Simulation summary

KAuTe in P63/mmc | HSE | net spin moment: 0.0 Bohr magnetons per atom
NdRh6TlB2 in Fm-3m, No. 225 | GGA-PBEsol | volumetric mass density: 11.38 g cm⁻³ | DOS at the Fermi level: 0.84 per eV per atom
H22Si12C4O21 in R3 | r2SCAN+rVV10 | cell volume per atom: 16 A^3/atom
Ca2Rh3Ga in R-3m, No. 166 | r²SCAN | net spin moment: 0.0 Bohr magnetons per atom